Simulation summary

With HSE06-D3//r2SCAN+rVV10, we obtain for SiH2Me2 adsorbed on α-cristobalite SiO2(101) with 4.9 single silanols per nm² (associative (non-dissociative) adsorption at 0.61 nm⁻²) (remark: the same calculation in r2SCAN+rVV10 missed its lab check) an E_ads (negative for stable adsorption) of -0.46 eV. Calculations on TaF5 adsorption on OH- and H-covered Si(100)-2×1, one OH and one H per dimer, all OH on the same side of the row (associative (non-dissociative) adsorption at 0.85 nm⁻²) with r2SCAN+rVV10 (remark: not checked against measurements; counts from the monomer, though the vapour can be largely dimers) yield an E_ads (negative for stable adsorption) of -1.52 eV. Calculations on AlMe3 adsorbed on amorphous Al2O3 with 7.2 F per nm² (associative (non-dissociative) adsorption at 0.90 nm⁻²) with rev-vdW-DF2//r2SCAN+rVV10 (remark: not checked against measurements; partly dissociated, with a bond stretched by over 18%; one small patch, and a learned potential made the glass; counts from the monomer, though the vapour can be largely dimers; the surface is metastable, as it has a lower form; at best metastable, as a reacted form is lower in r2SCAN+rVV10; a bond of the surface opens) yield an E_ads (negative for stable adsorption) of -1.33 eV.